Q: What does r²SCAN-D4//ωB97X-D3(BJ) give for the gas-phase dissociative ionization e⁻ + EtNH2 → CH2NH2⁺ + CH3 + 2 e⁻ (parent molecule: ethylamine)?
A: The thermochemical threshold energy at 0 K is 9.58 eV.

Q: What does RPBE//rev-vdW-DF2 give for the reaction MoO2(acac)* → MoO(acac)* + O* on Mo(321) (acac: acetylacetonate) (remark: this method puts whole depositions too far uphill)?
A: The reaction energy (each species adsorbed separately) is -0.99 eV.

Q: What does transition-state theory on r²SCAN+rVV10 give for one NH3 molecule in organosilicate glass (SiCOH) with CH2 as a quarter of its bridges (modelled as Si32C16O48H32) (at one cell's bottleneck, in a ring of 8 Si, 3 C and 5 O atoms, centred 2.3 Å from the nearest atom of the undisturbed glass, closest contact H to H 1.88 Å) (remark: not checked against measurements; the glass is a bond-switching model; uncertain by an order of magnitude or more; a real film may be far more permeable)?
A: The log10 of the permeability in mol/(m s Pa) (that cell's, dilute gas, 200 °C) is -17.3 and the log10 of the permeability in mol/(m s Pa) (that cell's, dilute gas, 400 °C) is -16.5.

Task: estimate the DFT-r2SCAN result for monoclinic YCBr (No. 12) (r2SCAN structure, axes b < a < c) (remark: without dispersion, so weakly bound layers or chains may lie too far apart).
Answer: product ρλ of resistivity and mean free path (constant mean free path, from the conductivity's mean over directions) 26.8 ×10⁻¹⁶ Ω m²

Q: What does PBEsol on r²SCAN geometries give for iron replacing platinum at the intrinsic stacking fault on the (111) plane in cubic Pt (No. 225) (remark: not checked against measurements)?
A: The segregation energy (on the site nearest the fault plane, negative if bound) is 0.012 eV and the segregation energy (on the lowest site near the fault, negative if bound) is -0.026 eV.

Task: estimate the vdW-DF2 result for Mo(CO)6 adsorbed on W(110), with half a layer of O in threefold hollows (2×1) (coverage 0.88 per nm², intact) (remark: not checked against measurements; at best metastable, as a reacted form is lower in r2SCAN+rVV10; a bond of the surface opens).
Answer: adsorption energy (negative if bound) 1.21 eV

Q: What does DFT-PBEsol give for Mn at the (101̄2)[12̄10] symmetric tilt grain boundary of hcp Ru (one solute atom per 0.69 nm²) (remark: the same calculation in r2SCAN missed its lab check)?
A: The segregation energy from a substitutional site in bulk Ru (negative if bound) (most stable site) is -0.53 eV.

Q: What does r²SCAN with HSE06 band edges give for substitutional gallium on the zirconium site (Ga_Zr) in monoclinic ZrO₂ (No. 14) (remark: a further charge may be stable; this method missed its lab check)?
A: The highest stable charge is 1 e and the lowest stable charge is -1 e.

Task: estimate the ωB97M-V//ωB97X-D3(BJ) result for gas-phase elimination of atomic fluorine from TiF₂Cl₂⁺ yielding TiFCl₂⁺ (remark: not checked against measurements).
Answer: dissociation energy at 0 K 3.04 eV

Task: estimate the r²SCAN with half a core hole result for an O atom (neighbours Ga at 1.84 Å (which has 4 O), Zn at 1.96 Å (4 O), In at 2.16 Å (6 O)) in amorphous phase of In-Ga-Zn-O with 3:1:2 cation stoichiometry (defect-free, quenched sample 1, rearranged to a lower form, 1 eV broadening, energy scale calibrated to ZnO's measured peak) (remark: such values missed their lab check; a learned potential made the glass).
Answer: onset of the O K-edge absorption (where the cross-section reaches 0.25 Mb) 531.59 eV, centroid of the O K-edge absorption (over 528 to 548 eV) 538.84 eV, peak energy of the O K-edge absorption (1st of 3 peaks) 533.8 eV, peak energy of the O K-edge absorption (2nd of 3 peaks) 538.3 eV and peak energy of the O K-edge absorption (3rd of 3 peaks) 546.8 eV

Q: What does B2GP-PLYP-D3(BJ)//ωB97X-D3(BJ) give for the gas-phase dissociative ionization e⁻ + CH3C≡CH → CH3CC + H⁺ + 2 e⁻ (parent molecule: propyne) (remark: this method's mean absolute error is over its lab check's limit)?
A: The thermochemical threshold energy at 0 K is 19.32 eV.

Task: estimate the LAK on r²SCAN geometries result for an O atom (bonded to 1 In, 2 Ga and 1 Zn at 1.82 to 2.30 Å) in amorphous phase of In-Ga-Zn-O with 2:2:1 cation stoichiometry (defect-free, quenched sample 4) (remark: such values missed their lab check; a learned potential made the glass).
Answer: quadrupole coupling C_Q of ¹⁷O -3.49 MHz

Q: What does transition-state theory on ωB97M-V//r²SCAN+rVV10 give for the reaction O-H* + B2H6 → O-B2H5* + H2 on dehydrated amorphous SiO₂ with 1.4 free OH groups per nm² and strained, exposed Si atoms (1.45 nm² cell, gas at 10 Pa) (remark: r2SCAN+rVV10 missed its lab check on sticking probabilities; one patch of a glass that a learned potential made; other bonds change too; the slab has a lower form; with estimated vibrations)?
A: The log10 of the net rate per site in s⁻¹, ignoring competing reactions (150 °C) is -8.0, the log10 of the net rate per site in s⁻¹, ignoring competing reactions (250 °C) is -6.3, the log10 of the net rate per site in s⁻¹, ignoring competing reactions (350 °C) is -5.1 and the log10 of the net rate per site in s⁻¹, ignoring competing reactions (450 °C) is -4.2.

Q: What does HSE06 on r²SCAN geometries give for an O atom (bonded to 1 Ga and 2 Zn; 1.80 Å from the defect) at interstitial H (charge +1; as a hydroxyl; nearest metals Ga at 2.5 Å, Zn at 2.6 Å, Zn at 2.7 Å, In at 2.7 Å and Zn at 3.1 Å) in amorphous InGaZnO₄ (remark: such values missed their lab check; a learned potential made the glass)?
A: The quadrupole coupling C_Q of ¹⁷O is -2.57 MHz.

Task: estimate the RPBE ΔSCF on r²SCAN+rVV10 geometries result for a C atom (bonded to 3 C and Al; one of 3 alike) of gaseous tris(tert-butyl)aluminium (Al(tBu)3) (isolated molecule) (remark: its lab check passed, but lacked some of these elements).
Answer: core-level C 1s binding energy (from the vacuum level, calibrated to one measured line) 289.37 eV and core-level C 1s binding-energy shift (relative to C bonded to 4 H in gaseous CH4) -1.47 eV

Q: What does LAK ΔSCF on r²SCAN geometries give for an O atom (neighbours Ga at 1.83 Å (which has 4 O), Ga at 1.85 Å (4 O), Zn at 1.94 Å (5 O); 2.35 Å from the defect) at interstitial H (charge -1; as H on metal; nearest metals Zn at 1.6 Å, In at 2.1 Å, Ga at 2.4 Å, Ga at 3.1 Å and Ga at 3.2 Å) in amorphous phase of In-Ga-Zn-O with 1:3:2 cation stoichiometry (remark: not checked against measurements; a learned potential made the glass; usually not the lowest form at this charge; includes a lasting rearrangement of the glass; without the cell's charged background, about 0.2 eV higher per unit of positive charge)?
A: The core-level O 1s binding-energy shift (relative to its element's mean in the defect-free film) is -0.29 eV.

Task: estimate the HISS result for N on O's site with added H near the interface of amorphous Al2O3 on bixbyite In2O3(001) (7.2 Å into the bixbyite In2O3 from interface 1) (remark: one site in one model; not checked against measurements).
Answer: passivation reaction energy (negative if exothermic) exchanging atoms with H2 molecules (Fermi level at mid-gap of bixbyite In2O3) -1.46 eV

Q: What does PBEsol on r²SCAN+rVV10 geometries give for anatase TiO₂ with 1 Ti replaced by Hf in a supercell of 8 formula units ((101) film at +2% biaxial strain, space group P1, the ideal anatase cell's axes) (remark: not checked against measurements)?
A: The mean Born effective charge of Ti along a is 6.60 e, the mean Born effective charge of Ti along b is 6.15 e, the mean Born effective charge of Ti along c is 5.52 e, the mean Born effective charge of Hf along a is 5.91 e, the mean Born effective charge of Hf along b is 5.65 e and the mean Born effective charge of Hf along c is 5.75 e.

Task: estimate the r²SCAN+rVV10 result for one Mg atom on free-standing graphene with a trivacancy (where it lands, in a periodic sheet of 69 atoms).
Answer: work function (on the atom's side) 3.79 eV

Task: estimate the optB88-vdW//rev-vdW-DF2 result for the dissociation of SiH₂N(CH₃)₂* into SiHN(CH₃)₂* and H* on Si-terminated hexagonal MoSi₂(101̄1) (remark: not checked against measurements; the surface itself rearranges).
Answer: reaction energy (each species adsorbed separately) -0.51 eV

Q: What does DFT-PBEsol give for the band of the Si-C stretch of CH3 bonded to Si (mixed with the wag of SiH2 bonded to C and Si; one mode per cell) at the reacting site after the step SiH3CH3(g) → SiH2CH3* + H* (at an adatom and the nearest rest atom (bare Si and bare Si)) on clean Si(111)-2×2 with adatoms (1.5 nm² cell) (remark: the product may have lower forms)?
A: The harmonic wavenumber is 694 cm-1.

Task: estimate the CCSD(T)//ωB97X-D3(BJ) result for the gas-phase dissociative ionization e⁻ + Rh(CO)(CNMe) → Rh(CO) + CNMe⁺ + 2 e⁻ (CNMe: methyl isocyanide) (remark: not checked against measurements).
Answer: thermochemical threshold energy at 0 K 13.11 eV

Q: What does DFT-HSE06 give for substitutional cobalt on the aluminum site (Co_Al) in wurtzite AlN (in its lowest form at each charge) (remark: not checked against measurements)?
A: The relaxation volume (charge -1, Fermi level at the valence band top) is 4.2 Å³, the relaxation volume (charge -1, Fermi level at the conduction band bottom) is -2.7 Å³, the slope of the formation energy with tensile biaxial strain in the (001) plane (charge -1, Fermi level at the valence band top) is -188 meV/% and the slope of the formation energy with tensile strain under uniaxial stress along [100] (charge -1, Fermi level at the valence band top) is -67 meV/%.

Task: estimate the r²SCAN+rVV10//rev-vdW-DF2 result for the dissociation of Al(N(CH₃)₂)2F* into Al(N(CH₃)₂)2* and F* on Al/Rh-terminated RhAl(110) (remark: the same calculation in rev-vdW-DF2 missed its lab check).
Answer: activation barrier from the adsorbed reactant 0.97 eV and energy of the transition state relative to the gas-phase reactant -1.99 eV

Q: What does rev-vdW-DF2 give for N interstitial impurity inside a free-standing octahedral (1T) SnSe₂ monolayer (remark: the same atoms are lower as another defect; not checked against measurements)?
A: The formation energy when neutral (from N2 gas) is 2.07 eV.

Task: estimate the DFT-PBEsol result for monoclinic Ga₂O₃ (No. 12) (β-gallia-type structure, axes b < c < a, β = 104°, in uniaxial strain normal to (001), lateral lattice held) (remark: not checked against measurements; in r2SCAN an instability sets in before the peak).
Answer: ideal strength in uniaxial strain (first peak of the true stress) 28.7 GPa and engineering tensile strain at the peak stress 12 %

Task: estimate the RPBE result for a 5-atom Ir cluster on the bare TiN(100) surface (unreacted with the surface) (remark: the same calculation in r2SCAN+rVV10 missed its lab check; a larger cell may hold a lower, longer shape).
Answer: energy of the heaped or upright form less the flat-lying form -0.97 eV

Task: estimate the transition-state theory on ωB97M(2)//PBE0-D3(BJ) result for the gas-phase reaction Ca(NEt2)2 → CaH(NEt2) + EtN=CHMe (remark: not checked against measurements; the saddle lies below the separated products).
Answer: log10 of the high-pressure rate constant in s⁻¹ (200 °C) 2.8, log10 of the high-pressure rate constant in s⁻¹ (300 °C) 5.1 and log10 of the high-pressure rate constant in s⁻¹ (400 °C) 6.4

Task: estimate the DFT-HSE06 result for polar orthorhombic (Pca21) HfO₂ with Y on 12.5% of the cation sites and Ta on 12.5% of the cation sites (stress-free, one quasi-random Hf24Y4Ta4O64 cell, single domain, axis 1 the long one and 3 along the polarization as counted from fluorite) (remark: not checked against measurements).
Answer: elastic constant C11 328 GPa, elastic constant C22 399 GPa, elastic constant C33 389 GPa, elastic constant C23 127 GPa, elastic constant C13 92 GPa and elastic constant C12 126 GPa

Task: estimate the a mean-field microkinetic model on optB88-vdW//rev-vdW-DF2 (worse than guessing on published processes) result for thermal ALD of Al3Sc on Al/Sc-terminated Al3Sc(111) from Sc(Me-amd)Cp2, then AlCl3, then H2 (doses: 10 Pa for 2 s then 100 Pa for 10 s then 100 Pa for 10 s, with 5 s purges, Me-amd: N,N'-dimethylacetamidinate) (remark: this model missed its lab check; the model has no sink for the precursor's carbon, so any that stays limits growth; saturation is unsure, as dense layers rebuild the surface; no growth of Al3Sc, with solid AlN favoured; that may be false, as this functional puts deposition too far uphill).
Answer: net Al growth per cycle (100 °C) 0.00 atoms/nm² and net Sc growth per cycle (100 °C) 0.00 atoms/nm²

Task: estimate the PBEsol on r²SCAN+rVV10 geometries result for a shorted capacitor of polar (Pca21) Hf0.5Zr0.5O2 (111) between Ru(0001) electrodes (6 cation planes thick, ordered alloy, hcp Ru strained to fit the film, abrupt single-domain model, polarization counted from cubic fluorite, with 1/2 O removed for each outermost cation at its top interface, at the top electrode) (remark: the same calculation in r2SCAN+rVV10 missed its lab check; includes any change in the interface's bonding).
Answer: change in the electron barrier on polarization switching (pointing away from the electrode minus toward it) 0.01 eV

Q: What does ωB97M-V//r²SCAN+rVV10 give for the reaction Al* + en(g) → Al(en)* (en = ethylenediamine) at a top Al atom (originally bonded to 3 O and 3 F) on fluorinated α-Al2O3(0001), with 15.3 F per nm² (1.37 nm² cell) (remark: not checked against measurements)?
A: The reaction energy of the ligand's uptake is -0.68 eV.